* Ti$_2$Sn$_3$O$_{10}$ in No. 136: GGA-PBE harmonic mean of the directional hole effective masses 1.594 m₀, G$_{VRH}$ 92.99 GPa, Hill-averaged Young's modulus 239.2 GPa, total energy with respect to the Cmm2-ordered phase -5.349 meV atom⁻¹, Poisson's ratio (Voigt–Reuss–Hill average) 0.286
* rock-salt KBr in No. 225: WC harmonic mean of the directional hole effective masses 1.293 m₀
* Pb2ZrSnO6 in Pmm2: vdW-DF-cx (remark: doubtful) harmonic mean of the directional hole effective masses 1.753 m₀
* TaVMoO$_8$ in No. 8, at 7.5 GPa: r²SCAN harmonic mean of the directional hole effective masses 2.071 m₀